When the band of the Hf-O stretch of O bonded to Hf and Zn (mixed with the Zn-O stretch of O bonded to Hf and Zn; Si-O stretch of OH bonded to Si; one mode per cell) at the reacting site after the step Zn-O-H* + HfCl4 → Zn-O-HfCl3* + HCl (earlier: ZnMe2 binds at O-H and loses Me as CH4, then H2O replaces the grafted group's Me with OH, releasing CH4) on Q³ α-cristobalite SiO2(101) surface (4.9 SiOH nm⁻²) (cell covering 1.6 square nanometres) is calculated with rev-vdW-DF2 (remark: not checked against measurements; the product may have lower forms), the IR band intensity per simulation cell (electric field along the surface normal) is 73 km/mol.

We ran LDA on Ga-Y co-doped h-BN-like AlN (4.17% Ga, 4.17% Y of cation sites), constrained to be planar (0 GPa, Al44Ga2Y2N48 quasirandom supercell, single configuration) (remark: not checked against measurements) and found that its a lattice parameter is 3.308 Å and its unit-cell edge c is 4.168 Å.

When Mg on Si's site next to Ti on Si's site in 4H-SiC in P63mc (4H polytype, charge 0, spin 1, on the quasi-cubic site of Si and the quasi-cubic site of Si, about C1 symmetry, nucleus: Ti with 4 C at 1.91 to 2.03 Å, part of the defect, 4.98 Å from the atom with the most spin) is calculated with HSE06 (remark: transition-metal guests' couplings missed their lab check; the ground state is unsure; much of the isotropic part may be the PAW potential's error; the orbital term is left out, and may be large), the smallest-magnitude principal value of the ⁴⁷Ti hyperfine tensor is 0.18 MHz, the principal value of A(⁴⁷Ti) with the second-largest magnitude is 0.50 MHz, the ⁴⁷Ti hyperfine matrix eigenvalue with the largest absolute value is 1.01 MHz and the core-polarization contribution to the ⁴⁷Ti isotropic hyperfine coupling is 0.89 MHz.

We ran r²SCAN+rVV10 on the ligand transfer F* + SiHCl(CH3)2 → Cl* + SiHF(CH3)2, which hands Cl to a top Hf atom (originally bonded to 6 F) on HfF4 (100) (simulation cell with a 1.52 nm² cross-section parallel to the surface) (remark: this method missed its lab check on barriers; a more strongly bound state lies off this path) and found that its effective activation energy E_a,eff (largest uphill climb from any state to a later one, desorption included) is 0.90 eV.

We ran DD-PBE0 on HSE06 geometries on a defect pair of substitutional Sn on the Ga site and an O self-interstitial in β-gallia in C2/m (charge 0, spin 1/2, on the Ga site with 6 O at a mean 2.00 Å, about C1 symmetry, nucleus: Ga with 6 O at 1.93 to 2.10 Å, 2.77 Å from the atom with the most spin) (remark: this charge is never the stable one) and found that its ⁶⁹Ga quadrupole coupling constant is 15.5 MHz and its integrated spin magnetization in the atom's Voronoi volume is -0.003 electrons.

When Al–F bond scission on Al-terminated Ni2Al3(10-11) (*Al(N(CH3)2)F2 → *Al(N(CH3)2)F + *F) is calculated with harmonic transition-state theory on r²SCAN+rVV10//rev-vdW-DF2 (remark: the same calculation in rev-vdW-DF2 missed its lab check on barriers), the base-10 logarithm of the forward reaction rate constant in s⁻¹ at 200 °C is 6.2, the base-10 logarithm of the forward reaction rate constant in s⁻¹ at 300 °C is 7.4, the base-10 logarithm of the forward reaction rate constant in s⁻¹ at 400 °C is 8.3, the log10 of the backward rate constant in site⁻¹ s⁻¹ at 300 °C and unit coverages is 9.8 and the log10 γ at 300 °C, γ = reaction probability per gas-surface collision is 0.0.

We ran ωB97X-D3(BJ) on the metathesis reaction CrO2Cl2 + AlH(CH3)2 → CrH(O)2Cl + Al(CH3)2Cl in the gas phase and found that its Al-Cl distance (new bond, second product) is 2.11 Å, its Mayer bond order of the second product's new aluminum–chlorine bond is 1.14 and its Hirshfeld charge on Al in the second product is 0.58 e.

We ran harmonic transition-state theory on RPBE//rev-vdW-DF2 on the reaction Ni(tmeda)Cl2* → Ni(CH3N(CH2)CH2CH2N(CH3)CH3)Cl2* + H* on Al/Ni-terminated NiAl(110) precovered with 21.9 Ni per nm² (1.64 nm² cell, tmeda: tetramethylethylenediamine) (remark: may include the slab's own magnetism; the program warned about an electronic state; may be too fast, as any rise to the separated fragments isn't counted; may be bound too weakly, as this method favours another spin) and found that its log10 γ at 300 °C, γ = reaction probability per gas-surface collision is -5.4.

When substitutional Tc on the Al site in alpha-aluminium oxide (ground-state structure at each charge state q) is calculated with r2SCAN (remark: not checked against measurements), the relaxation volume of the defect with charge 0 is 7.8 Å^3.

We ran rev-vdW-DF2 on an ordered monolayer of the phosphonic acid C11H23O3P (R-PO(OH)2 → RPO3H* + H*, R = undec-10-enyl, H* on a surface anion) on clean rutile SnO2(110) (grafting density 4.66 molecules/nm², 2 per simulation cell) (remark: this kind of calculation missed its lab check; sensitive to the slab's thickness; such tilts were far too large; not every molecule is bonded to the surface; protons moved, so the layer isn't quite the equation's product) and found that its average tail tilt angle from the surface normal is 37 deg.

When the first transition state in the aqueous cleavage of the Ge-O bond of Ge(OH)3-OSiH3 (a cluster model of SiGe's oxide) by F⁻ (2 further explicit waters, etchant at 1 mol/L, associative path; at this point: Ge-F forms) is calculated with ωB97M-V/SMD//B3LYP-D4, the Wiberg bond order between the central Ge and the leaving O is 0.68, the q_IAO(central Ge) is 1.75 e, the IAO-derived partial atomic charge on the O being displaced is -1.00 e and the Wiberg bond index of the forming Ge–F bond is 0.14.

When the reaction MoO2Br2* + Si* → MoO2Br* + SiBr* on Mo(321) precovered with 5.4 Si per nm² (1.11 nm² cell) is calculated with r²SCAN+rVV10//rev-vdW-DF2 (remark: the same calculation in rev-vdW-DF2 missed its lab check on clean surfaces' barriers; it may split as it lands), the activation energy relative to the separately adsorbed reactants is 0.78 eV.

When the reaction HCl(g) → Cl* + H* (dissociative adsorption) at two atoms of one trimer (bare As and bare As) on clean InAs(111)B-2×2 (1.92 nm² cell) is calculated with HSE06-D3(BJ)//r²SCAN+rVV10 (remark: not checked against measurements), the binding energy before reaction (negative if bound) is -0.36 eV, the ΔE_rxn from the separated reactants to the product is 0.94 eV and the product energy referenced to the separated reactants, at the energetically preferred site found is 0.96 eV.

We ran r²SCAN on r²SCAN+rVV10 geometries on a C atom (bonded to 3 H and Si; one of 6 alike) of intact adsorbed SiMe3(NHSiMe3) on amorphous HfO2 with 6.7 F per nm² (coverage 0.84 per nm²) (remark: one small patch, and a learned potential made the glass; the surface is metastable, as it has a lower form) and found that its ground-state Bader charge of C is -0.71 e, its Q_Bader of C (final state, incl. core-hole charge) is -1.38 e, its ΔN_Bader of the adsorbate (core-hole state minus ground state, overestimates charge transfer) is 0.08 and its spread of initial-state C 1s binding-energy shifts over like sites (maximum minus minimum) is 0.70 eV.

When the band of the Ga-O stretch of O bonded to Ga and Si (mixed with the Si-O stretch of O bonded to Ga and Si; symmetric Si-C stretch of CH3 bonded to Si; one mode per cell) at the reacting site after the step O-H* + SiMe3(NMe2) → O-SiMe3* + HNMe2 on amorphous InGaZnO4 with 6.9 OH per nm² (1.2 nm² cell) is calculated with r²SCAN+rVV10 (remark: not checked against measurements; one small patch, and a learned potential made the glass; the product may have lower forms), the IR band intensity per simulation cell (electric field along the surface normal) is 9.6 km/mol.

When an O atom (bonded to 3 In at 2.04 to 2.07 Å) in amorphous indium-gallium oxide (1:1 In:Ga) (quenched structure 5, no defects) is calculated with r2SCAN (remark: such values missed their lab check; a learned potential made the glass), the electric quadrupole coupling constant C_Q of the O-17 nucleus is 4.49 MHz and the electric field gradient asymmetry parameter is 0.37.

We ran harmonic transition-state theory on rev-vdW-DF2 on Rh(cyclo[CCHCHCHCH])(cod)* dissociation on Rh(211) (yielding Rh(cod)* + cyclo[CCHCHCHCH]*) (cod: 1,5-cyclooctadiene) (remark: this method missed its lab check on barriers; an adsorbate's ring lies on the surface, and has nearly left its metal; no saddle, and the path may rise further) and found that its base-10 logarithm of the forward reaction rate constant in s⁻¹ at 200 °C is 7.5, its base-10 logarithm of the forward reaction rate constant in s⁻¹ at 300 °C is 8.5 and its base-10 logarithm of the forward reaction rate constant in s⁻¹ at 400 °C is 9.2.

We ran r2SCAN on O diffusion along the Σ13 (320)[001] symmetric tilt grain boundary in fcc Cu (remark: this method missed its lab check) and found that its diffusion activation energy along [001], including any defect formation is 0.54 eV, its diffusion activation energy along [2-30], including any defect formation is 1.45 eV, its minimum activation energy over directions, referenced to bulk diffusion is -0.06 eV and its lowest grain-boundary diffusion activation energy relative to bulk, including the segregation energy is -1.19 eV.

We ran r2SCAN on a defect pair of N at an interstitial site and a vacant Ru site in RuAl (ruthenium monoaluminide) in Pm-3m and found that its relaxation volume in a 216-site supercell is 5.6 Å^3, its d_min(defect–Al) is 1.82 Å, its offset of the N atom from the centre of the vacant lattice site is 2.16 Å and its Bader charge on the N point-defect atom is -1.74 e.

We ran r²SCAN+rVV10//rev-vdW-DF2 on the elementary step *CH3CH(CH3)OH → *CH3CH(CH2)OH + *H on Ir(111) in the presence of 1.9 adsorbed MeCp per nm² (1.61 nm² of surface per periodic cell) (remark: the same calculation in rev-vdW-DF2 missed its lab check on clean surfaces' barriers; any barrier to entering the layer is left out) and found that its saddle-point energy with respect to the gaseous reactant is -0.12 eV.

When a Ti substitutional in diamond (carbon) (1 × 10²⁰ cm⁻³ defects in the -1 charge state, 1 unpaired electron each, excluding scattering by free carriers) is calculated with r²SCAN + T-matrix and Boltzmann transport (remark: this method missed its lab check on dopants that give free carriers; leaves out scattering by the defect's spin or reorientation; rough, as its electronic state depends on the k-points), the lattice thermal conductivity at 300 K with a boundary scattering length of 20 nm is 59.6 W/mK, the lattice thermal conductivity at 300 K with a boundary scattering length of 100 nm is 150 W/mK and the lattice thermal conductivity at 300 K with a boundary scattering length of 1000 nm is 261 W/mK.

We ran PBEsol + non-self-consistent spin-orbit coupling on rescaled r²SCAN geometries on Os2Al3 in I4/mmm (remark: not checked against measurements) and found that its area-normalised bulk conductance in the ballistic limit ([110] direction, 300 K) is 0.554 ×10¹⁵ S/m².

When the band of the rock of CH3 bonded to C (mixed with the rock of CH3 bonded to N; the highest in wavenumber of 3 such; 2 modes per cell) at the reacting site after the step O-H* + Hf(NEtMe)4 → O-Hf(NEtMe)3* + HNEtMe on dimerized Si(100)-(2×1) slab with one Si–OH and one Si–H bond per dimer (all Si–OH on the same side of the row) (cell covering 1.2 square nanometres) is calculated with r²SCAN+rVV10 (remark: the product may have lower forms), the contrib. of named motion to band is 40 %.

When a C atom (bonded to 3 H and Pt; C-Pt 1.99 Å) of intact adsorbed Pt(MeCp)Me3 on clean β-Si3N4(0001) surface (coverage = 0.67/nm2) is calculated with PBEsol ΔSCF on r²SCAN+rVV10 geometries (remark: not checked against measurements; the surface is metastable, as it has a lower form; partly dissociated, with a bond stretched by over 18%; at best metastable, as a reacted form is lower), the core-level C 1s binding-energy shift (relative to C bonded to 3 H and Pt in gaseous Pt(MeCp)Me3) is 1.56 eV.